DFT results

At the r2SCAN with HSE06 band edges level, a sulfur vacancy defect in skutterudite Co2Ge3S3 (site 18f at 0.05 0.45 0.1) (remark: further charges may be stable) shows a number of unpaired electrons (q = 0) of 0.00, a number of unpaired electrons (q = -1) of 1 and a number of unpaired electrons (q = -2) of 2. According to r2SCAN+rVV10 with HSE06 band edges, a magnesium dopant on an yttrium site in Rb2YScTe4 (space group P2/m, No. 10) (remark: further charges may be stable) has a number of unpaired electrons (q = 0) of 1 and a number of unpaired electrons (q = -1) of 0.00.